compound & case & method & remark & ¹⁷O quadrupolar coupling constant C_Q [MHz] \\
\hline
a-InGaZnO₄ at a low density of 5.53 g/cm³ & O atom (bonded to 2 In, 1 Ga and 1 Zn at 1.89 to 2.26 Å), quenched structure 8, no defects & r²SCAN with semicore states & such values missed their lab check; a learned potential made the glass; the sign means little, as η is near 1 & 2.78 \\